Simulation summary

C14H14N12O6Zn [P-1] was studied in r2SCAN+rVV10, where its elastic stiffness constant C45 equals 1.1 GPa, its elastic stiffness constant C46 equals 0.3 GPa and its elastic stiffness constant C56 equals 2.5 GPa.